- NiBrI, sheet: PBE+U net spin moment 0.67 μB/atom
- Eu2Au12As6P (space group P-3): PBE+U net spin moment 0.67 μB/atom
- hexagonal TiFe$_{6}$Ge$_{6}$ (space group P6/mmm, no. 191): GGA-PBE net spin moment 0.86 μB/atom
- trigonal FeCo$_{4}$Ni (space group P3m1, no. 156), -0.5% biaxial strain in the (0001) plane: optB88-vdW net spin moment 1.56 μB/atom
- hexagonal Cs$_{3}$Cr$_{2}$F$_{9}$ (space group P6$_{3}$/mmc, no. 194): r²SCAN net spin moment 0.00 μB/atom
- Sr2TiRuO6 (space group I4/m), +2.4% biaxial strain in the (001) plane: r²SCAN net spin moment 0.20 μB/atom
- Cd3MnO4 (space group Pm-3m), -4.5% uniaxial strain along [001]: GGA-PBE net spin moment 0.00 μB/atom
- orthorhombic Ca$_{2}$CrGaO$_{5}$ (space group Ima2, no. 46): r²SCAN net spin moment 0.00 μB/atom